Simulation summary

GeO2N [Pm] | r2SCAN+rVV10 | B/G: 1.51 | longitudinal speed of sound: 3.75 km/s | transverse acoustic velocity: 2.22 km/s | Debye sound velocity v_D: 2.46 km/s | T_Debye: 303 K | κ_L,min: 0.78 W/m-K